First-principles data

According to rev-vdW-DF2//r2SCAN+rVV10, the reaction [C2H5O]* + Hf(MeCp)2Me(OMe) → Me* + [C2H5O]Hf(MeCp)2(OMe) (Hf(MeCp)2Me(OMe) = methoxo(methyl)bis(methylcyclopentadienyl)hafnium) at a full inhibitor layer of ethanol (bound by EtOH + OH* → C2H5O* + H2O; 5.9 per nm²), less one molecule per cell, on amorphous HfO2 with 6.7 OH per nm² (1.19 nm² cell) (remark: not checked against measurements; from a constrained structure, not a true saddle; one patch of a glass that a learned potential made) has an ETS − E(separated reactants) of 2.19 eV and an ETS − EIS, with the adsorbed state as initial state (IS) of 3.00 eV.
At the ωB97M-V//r2SCAN+rVV10 level, the reaction O-[C5H10F3Si]* + Ru(EtCp)2 → O-Ru(EtCp)* + [C5H10F3Si]EtCp (Ru(EtCp)2 = bis(ethylcyclopentadienyl)ruthenium) at a full inhibitor layer of (dimethylamino)dimethyl(3,3,3-trifluoropropyl)silane (bound by SiMe2(C2H4CF3)(NMe2) + H* → SiC5H10F3* + C2H7N; 2.1 per nm²), less one molecule per cell, on amorphous SiO₂ surface bearing 4.1 OH groups per nm² (supercell area of 1.45 nm²) (remark: not checked against measurements; a higher saddle may lie on the way; an unconfirmed saddle; one patch of a glass that a learned potential made; the slab has a lower form) shows an ETS − E(separated reactants) of 2.76 eV and an ETS − EIS, with the adsorbed state as initial state (IS) of 4.05 eV.
According to optB88-vdW//r2SCAN+rVV10, the reaction Hf(NMe2)4 → C8H23HfN4* + H* (by C-H scission; Hf(NMe2)4 = tetrakis(dimethylamido)hafnium) at a full inhibitor layer of butyltrihydroxysilane (bound by Si(nBu)(OH)3 → SiC4H11O3* + ½ H2; 5.1 per nm²) on bare Ru(0001) (1.57 nm² cell) (remark: not checked against measurements; from a constrained structure, not a true saddle) has an ETS − E(separated reactants) of 6.36 eV, an ETS − EIS, with the adsorbed state as initial state (IS) of 7.23 eV and a shift of the transition-state energy by the inhibitor, inhibited less uninhibited surface, each at its best site of 9.09 eV.
At the r2SCAN+rVV10 level, the reaction O-[C6H11]* + Hf(NMe2)4 → O-Hf(NMe2)3* + [C6H11]NMe2 (Hf(NMe2)4 = tetrakis(dimethylamido)hafnium) at a full inhibitor layer of 3-hexyne (bound by hexyne + H* → C6H11*; 3.1 per nm²) on TiN(111), with a full layer of O in the places of the next N, and H on one O in three (1.62 nm² cell) (remark: not checked against measurements; from a constrained structure, not a true saddle; other bonds change too) shows an ETS − E(separated reactants) of 5.36 eV and an ETS − EIS, with the adsorbed state as initial state (IS) of 6.06 eV.
At the r2SCAN+rVV10 level, the reaction O-[C3H9Si]* + TiCl4 → O-TiCl3* + [C3H9Si]Cl at a full inhibitor layer of (dimethylamino)trimethylsilane (bound by SiMe3(NMe2) + H* → SiC3H9* + C2H7N; 3.4 per nm²) on amorphous TiO2 with 4.1 OH per nm² (1.46 nm² cell) (remark: not checked against measurements; one patch of a glass that a learned potential made) shows an ETS − E(separated reactants) of 0.32 eV, an ETS − EIS, with the adsorbed state as initial state (IS) of 1.46 eV, an adsorbed-product state energy with respect to the isolated reactants of -0.89 eV and a net reaction energy with reactants and products at infinite separation of -0.49 eV.
According to r2SCAN+rVV10, the reaction Hf(NEtMe)4 → Hf(NEtMe)3* + NEtMe* (Hf(NEtMe)4 = tetrakis(ethylmethylamido)hafnium) at a full inhibitor layer of butanethiol (bound by BuSH → C4H9S* + ½ H2; 6.1 per nm²), less one molecule per cell, on W (110), bare (supercell area of 1.48 nm²) (remark: not checked against measurements; from a constrained structure, not a true saddle; the reference layer relaxed to a lower form) has an ETS − E(separated reactants) of 6.47 eV, an ETS − EIS, with the adsorbed state as initial state (IS) of 7.19 eV and a shift of the transition-state energy by the inhibitor, inhibited less uninhibited surface, each at its best site of 9.74 eV.
At the optB88-vdW//r2SCAN+rVV10 level, the reaction Ru(EtCp)(dmpd) → C14H19Ru* + H* (by C-H scission; Ru(EtCp)(dmpd) = (2,4-dimethylpentadienyl)(ethylcyclopentadienyl)ruthenium) at a full inhibitor layer of 3-hexyne (bound by hexyne → C6H9* + ½ H2; 2.7 per nm²), less one molecule per cell, on Cu (111), bare (supercell area of 1.48 nm²) (remark: not checked against measurements; an unconfirmed saddle; the inhibitors move aside, over an unknown barrier) shows an ETS − E(separated reactants) of 0.72 eV, an ETS − EIS, with the adsorbed state as initial state (IS) of 1.83 eV and a shift of the transition-state energy by the inhibitor, inhibited less uninhibited surface, each at its best site of 0.53 eV.
At the HSE06-D3(BJ)//r2SCAN+rVV10 level, the reaction MoH2(C5H5)* + H2 → MoH3* + CpH on amorphous Si3N4 with 4.3 NH2 and 4.3 NH per nm², carrying the product of N-H* + MoCp2H2 → N-MoH2(C5H5)* + CpH (supercell area of 1.16 nm²) (remark: not checked against measurements; a lower path may exist; its edge-sharing tetrahedra may be unusually reactive; one patch of a glass that a learned potential made; the slab has a lower form) shows an ETS − E(separated reactants) of 0.49 eV.